HSE06+D3(BJ) gives PN2Br5 (P1) (remark: without LO-TO splitting) a highest Γ-point phonon frequency of 2465 cm⁻¹.
PBEsol predicts that tetragonal PtCu2Al (P4/mmm) (remark: without LO-TO splitting) has a highest Γ-point phonon frequency of 283 cm⁻¹.
EAM (force field) predicts that hexagonal Ti2PtAgAl2 (P-6m2) (remark: without LO-TO splitting) has a highest Γ-point phonon frequency of 289 cm⁻¹.
PBEsol gives trigonal HgMg3STe3 (P3m1) (remark: without LO-TO splitting) a highest Γ-point phonon frequency of 356 cm⁻¹.
PET-MAD-S 1.6 (machine-learned potential) predicts that rhombohedral Pb3ZnSe2Te2 (R3m) (remark: without LO-TO splitting) has a highest Γ-point phonon frequency of 152 cm⁻¹.
PET-OMat-S (machine-learned potential) predicts that hexagonal V4GePN2 (P-6m2) (remark: without LO-TO splitting) has a highest Γ-point phonon frequency of 566 cm⁻¹.
r2SCAN predicts that tetragonal CaCu2SiSe4 (I-42m) (remark: without LO-TO splitting) has a highest Γ-point phonon frequency of 411 cm⁻¹.
PBEsol predicts that orthorhombic zinc silicate (Cmmm) (remark: without LO-TO splitting) has a highest Γ-point phonon frequency of 848 cm⁻¹.